{"formula": "WMoSTe3", "sg": "Pmc2_1, no. 26", "xc": "LDA", "conduction-band effective mass [m₀]": 0.56}
{"formula": "SiC (carborundum)", "sg": "Imm2, no. 44", "xc": "r2SCAN", "conduction-band effective mass [m₀]": 0.31, "experiment": "SiC (6H, P63mc): electron mass 0.69 m_e"}
{"formula": "Li2SnGeN2O2", "sg": "Pc, no. 7", "xc": "PBE+D3", "conduction-band effective mass [m₀]": 0.34}
{"formula": "CdInAlO4", "sg": "R3m", "xc": "PBEsol", "conduction-band effective mass [m₀]": 0.22}
{"formula": "ordered Hf0.8Zr0.2Se2", "sg": "C2/m, no. 12", "xc": "r2SCAN+D3(BJ)", "remark": "doubtful", "conduction-band effective mass [m₀]": 0.50}
{"formula": "RbNa3F4", "sg": "Pm-3m", "xc": "AM05", "conduction-band effective mass [m₀]": 0.54}
{"formula": "InGaAl2O6", "sg": "R3, no. 146", "xc": "PBE", "conduction-band effective mass [m₀]": 0.30}
{"formula": "Al3InP2O10", "sg": "P1", "xc": "PBEsol", "conduction-band effective mass [m₀]": 1.66}
{"formula": "Sr5Ta2Nb2O15", "sg": "P-3m1", "xc": "PBE", "conduction-band effective mass [m₀]": 0.73}
{"formula": "CdCl2", "sg": "P-4m2", "case": "sheet, 5 layers", "xc": "r2SCAN+D3(BJ)", "conduction-band effective mass [m₀]": 0.40}
{"formula": "TaVMoO8", "case": "2D form", "xc": "r2SCAN+D3(BJ)", "conduction-band effective mass [m₀]": 1.19}
{"formula": "BaSr3In4O10", "sg": "P1", "xc": "PBE", "conduction-band effective mass [m₀]": 0.28}
{"formula": "BN (boron nitride)", "sg": "P-6m2, no. 187", "case": "2D form, 3 layers thick", "xc": "non-SCC DFTB+LJ (tight binding)", "conduction-band effective mass [m₀]": 0.54}
{"formula": "Cu3TaSeS3", "sg": "R3m", "xc": "rev-vdW-DF2", "conduction-band effective mass [m₀]": 1.18}
{"formula": "ScInAlGaO6", "sg": "R3, no. 146", "xc": "LDA", "conduction-band effective mass [m₀]": 0.34}
{"formula": "CaH2O2", "sg": "P-3m1", "case": "sheet, 1 layer", "xc": "GLLB-SC", "conduction-band effective mass [m₀]": 0.71}
{"formula": "Ba2SrTi3O9", "sg": "Cmmm", "xc": "r2SCAN", "conduction-band effective mass [m₀]": 0.63}
{"formula": "WMoS2Se2", "sg": "Pm, no. 6", "xc": "PBE", "remark": "doubtful", "conduction-band effective mass [m₀]": 0.88}
{"formula": "WS2 (tungsten disulphide)", "sg": "P6_3/mmc, no. 194", "xc": "rVV10", "conduction-band effective mass [m₀]": 0.55}
{"formula": "CsRbPtCl6", "sg": "F-43m, no. 216", "xc": "r2SCAN", "conduction-band effective mass [m₀]": 0.96}
{"formula": "SiS2 (silicon(IV) sulfide)", "sg": "P4_2/nmc, no. 137", "case": "2D form, 4 layers thick", "xc": "RPBE+D3", "conduction-band effective mass [m₀]": 0.28}
{"formula": "Hf2AsO2Cl", "sg": "P21", "xc": "PBE", "conduction-band effective mass [m₀]": 0.94}
{"formula": "Cs3CuO", "sg": "P6_3/mmc, no. 194", "xc": "PBEsol", "conduction-band effective mass [m₀]": 0.54}
{"formula": "Cd4SSeTe2", "sg": "Pmm2", "xc": "WC", "conduction-band effective mass [m₀]": 0.05}
{"formula": "HfGeSi4N8", "sg": "I-4", "xc": "GFN1-xTB (tight binding)", "conduction-band effective mass [m₀]": 1.20}
{"formula": "In2AlAs3", "sg": "Pm, no. 6", "xc": "revPBE+D3(BJ)", "conduction-band effective mass [m₀]": 0.03}
{"formula": "Mg2GeSnN4", "sg": "Pc, no. 7", "xc": "PBE", "conduction-band effective mass [m₀]": 0.19}
{"formula": "ZnSiO3 (zinc metasilicate)", "sg": "C2/m, no. 12", "xc": "r2SCAN", "conduction-band effective mass [m₀]": 0.35}
{"formula": "In2ScGaO6", "sg": "R3", "xc": "LDA", "conduction-band effective mass [m₀]": 0.27}
{"formula": "NiPO3", "sg": "C2/m, no. 12", "xc": "rev-vdW-DF2", "remark": "not the ground state; doubtful", "conduction-band effective mass [m₀]": 2.66}
{"formula": "YScGeSiO7", "sg": "P1", "xc": "PBE", "conduction-band effective mass [m₀]": 0.54}
{"formula": "AlNbO4 (aluminium niobate)", "sg": "Pnc2, no. 30", "xc": "LDA", "remark": "doubtful", "conduction-band effective mass [m₀]": 3.16}